Computed values

| Compound | Symmetry | System | Functional | Remark | Result |
|---|---|---|---|---|---|
| isolated W adatom on Ta(110) with 25% Al in the top layer | - | - | transition-state theory on PBEsol with r2SCAN+rVV10's prefactor | not checked against measurements; the added element's arrangement is assumed; the prefactor is assumed, and may be tenfold off | exchange frequency per pathway with a surface atom at 25 °C 1.2e-12 s⁻¹; exchange frequency per pathway with a surface atom at 100 °C 1e-07 s⁻¹; exchange frequency per pathway with a surface atom at 250 °C 0.042 s⁻¹; exchange frequency per pathway with a surface atom at 400 °C 54 s⁻¹ |
| β-gallium sesquioxide | - | As_O, on the O site with 3 Ga neighbours at a mean 1.91 Å, net spin 0 μB at charge +1 and 1 μB at charge 0, in a metastable form at charge +1 | HISS | a lower electronic state was found; one charge is never the lowest (negative U); from an extrapolated curve; such values missed their lab check | energy released on relaxing charge state 0 from the equilibrium geometry of charge state +1 to its own 2.50 eV |
| gas-phase dissociation TiEtCl2 → TiEtCl + Cl | - | - | PBE0-D3(BJ)//ωB97X-D3(BJ) | not checked against measurements | ΔE_diss(0 K) 4.80 eV |
| amorphous multicomponent oxide with In, Ga and Zn cations in a mole ratio of 3:2:1 | - | O atom (neighbours Ga at 1.84 Å (which has 4 O), Ga at 2.10 Å (5 O), In at 2.26 Å (5 O), In at 2.43 Å (6 O); 3.83 Å from the defect) at an O vacancy holding one H (charge +1; as H on metal; the missing O was bonded to 2 In and 1 Zn; nearest metals In at 1.9 Å, Zn at 2.3 Å, In at 2.6 Å, Ga at 2.9 Å and Ga at 3.3 Å) | r2SCAN ΔSCF | not checked against measurements; a learned potential made the glass; includes a lasting rearrangement of the glass; without the cell's charged background, about 0.2 eV higher per unit of positive charge | ΔBE(O 1s) relative to the O mean in the defect-free film 0.30 eV |
| gaseous AuMe(C2Me2) | - | C2Me2: 2-butyne | PBE0-D3(BJ) | - | molecular dipole 4.03 D; HOMO energy, E_HOMO -6.54 eV; computed HOMO–LUMO gap 6.05 eV; E_ZPVE 318.5 kJ mol⁻¹; S⦵(298 K) 412 J/(mol K); harmonic wavenumber of the most intense infrared absorption 3033 cm^-1 |
| second transition state of Si-N bond breaking during aqueous etching of SiCN with HF (modeled by the Si(OH)3-NHSi(CH3)3 cluster) | - | 3 further explicit waters, etchant at 1 mol/L, associative path; at this point: Si-N breaks | B3LYP-D4/C-PCM | - | Si–N_LG distance (LG: leaving group) 2.675 angstrom; magnitude of the imaginary wavenumber 84 cm^-1 |
| an O vacancy holding two H in amorphous In-Ga oxide (In:Ga = 1:2) | - | mean over sites | HISS + transition-state theory with r2SCAN prefactors | a learned potential made the glass; not checked against measurements; a larger cell would probably lower r2SCAN's barrier at some sites | log10 rate constant (s⁻¹) for the lowest-barrier formation of H2 from two metal-bound H, q = 0, T = 100 °C -14.8; log10 rate constant (s⁻¹) for the lowest-barrier formation of H2 from two metal-bound H, q = 0, T = 250 °C -6.5; log10 rate constant (s⁻¹) for the lowest-barrier formation of H2 from two metal-bound H, q = 0, T = 400 °C -1.9 |
| cubic wolfram (W) | Im-3m | tin on the tungsten sublattice at the γ_us configuration for (112) slip by 1/2[11-1] | RPBE on r2SCAN geometries | not checked against measurements | E_seg at the site nearest the fault plane, negative for binding -1.066 eV |
| the reaction SiF2I* → SiF2* + I* on Si-terminated hexagonal MoSi2(10-11) | - | - | harmonic transition-state theory on optB88-vdW//rev-vdW-DF2 | the same calculation in rev-vdW-DF2 missed its lab check on barriers; the surface itself rearranges | log10 k_fwd (s⁻¹) at 200 °C 9.1; log10 k_fwd (s⁻¹) at 300 °C 9.7; log10 k_fwd (s⁻¹) at 400 °C 10.1; log10 of the reverse rate coefficient in s⁻¹ per surface site at 300 °C, for unit coverages of the reacting species 4.7 |
| gas-phase reaction [WF5]2 → 2 WF5 | - | - | a collision-limit estimate on ωB97M-V//PBE0-D3(BJ) | not checked against measurements; a ground state's spin is unsure | log₁₀ of the upper-bound high-pressure-limit rate coefficient in s⁻¹ at 200 °C 4.2; log₁₀ of the upper-bound high-pressure-limit rate coefficient in s⁻¹ at 300 °C 7.0; log₁₀ of the upper-bound high-pressure-limit rate coefficient in s⁻¹ at 400 °C 8.9 |
| CuAl2 | I4/mcm | H migration by the interstitial mechanism | PBEsol on rescaled r2SCAN geometries | not checked against measurements; in at least one functional the barrier is too small to resolve | diffusion barrier along [001] without ZPE correction 0.01 eV; energy barrier for [001] diffusion with zero-point vibrational energy from r2SCAN -0.02 eV |
| Σ67 (337)[1-10] symmetric tilt grain boundary in diamond-cubic C | - | - | r²SCAN | not checked against measurements | bulk cleavage energy on the grain boundary planes 11.58 J/m² |